{"compound": "ZnHfN2", "space_group": "P3m1", "method": "r2SCAN+rVV10", "ρ [g/cm^3]": 9.44, "decomposition energy ΔEd (compound minus competing phases) [meV per atom]": -66, "E_coh [eV/atom]": 5.72}